Within r2SCAN on HSE06 geometries, B on Ga's site next to Mg on Ga's site in wurtzite GaN (P63mc) (charge 0, spin 1/2, about C1 symmetry, nucleus: Ga with 4 N at 1.88 to 1.95 Å, 1.94 Å from the atom with the most spin) is found to have a ⁶⁹Ga quadrupolar coupling constant CQ of -18.7 MHz and a N↑ − N↓ in the atom's Voronoi cell of -0.006 electrons.